Calculated properties

formula; space group; functional; remark; result
N3 O1 U5; P3m1, #156; r²SCAN; the crystal is unstable; energy given off on taking up solid Fe 0.00 eV per atom
MoAlB MAB phase; -; r²SCAN; -; "energy given off on taking up solid Fe 0.11 eV per atom; mass that the first step takes up as Fe 146.1 %"
Ni2 P2 U3; C2/m, #12; r²SCAN; the crystal is unstable; energy given off on taking up solid Fe 0.17 eV per atom